{"compound": "monoclinic NbAsP", "space_group": "Cm, #8", "method": "r²SCAN+SOC", "volume [Å³/atom]": 17.1}
{"compound": "orthorhombic Mo₄Rh₂CoNi", "space_group": "Pmm2, #25", "system": "superlattice with 1/1 periodicity", "method": "rSCAN", "remark": "doubtful: it includes the strain energy of another functional's geometry", "energy of formation [eV/atom]": -0.05}
{"compound": "orthorhombic Ba₂Ca₂Mg₃Cd", "space_group": "Fmmm, #69", "system": "superlattice with 1/1 periodicity", "method": "mBEEF", "remark": "doubtful: it includes the strain energy of another functional's geometry", "energy of formation [eV/atom]": -0.08}
{"compound": "IrPtAl2", "space_group": "P-3m1", "system": "3 + 3 superlattice", "method": "PET-MAD-S 1.6 (machine-learned potential)", "energy of formation [eV/atom]": -1.00}
{"compound": "Nb2SeS", "space_group": "Pmm2", "system": "2 + 2 superlattice", "method": "SOGGA", "density of states within about 0.4 eV of the Fermi level [states/eV per atom]": 0.622}
{"compound": "tetragonal MoCoRhAl₃", "space_group": "P4/mmm, #123", "system": "superlattice with 1/1 periodicity", "method": "r2SCAN meta-GGA", "density of states within about 0.4 eV of the Fermi level [states/eV per atom]": 0.622}
{"compound": "orthorhombic Zr₄RhCu", "space_group": "Cmmm, #65", "method": "DFT-LDA", "density of states within about 0.4 eV of the Fermi level [states/eV per atom]": 0.692}
{"compound": "hexagonal FrCdAs", "space_group": "P6̄m2, #187", "method": "DFT (PBEsol)", "bulk modulus [GPa]": 28}
{"compound": "orthorhombic W₄RuRhAg₂", "space_group": "Pmma, #51", "system": "superlattice with 2/2 periodicity", "method": "PET-MAD-S 1.6 (machine-learned potential)", "energy of formation [eV/atom]": 0.51}
{"compound": "Sc2Ag2Cu2InGa", "space_group": "P-4m2", "system": "2 + 2 superlattice", "method": "r2SCAN meta-GGA", "energy of formation [eV/atom]": -0.32}
{"compound": "rhombohedral RbCN", "space_group": "R3m, #160", "method": "HSE06 hybrid DFT", "volume [Å³/atom]": 22.6}
{"compound": "tetragonal ScZr₃P₂", "space_group": "I4mm, #107", "method": "HSE06 hybrid DFT", "volume [Å³/atom]": 18.3}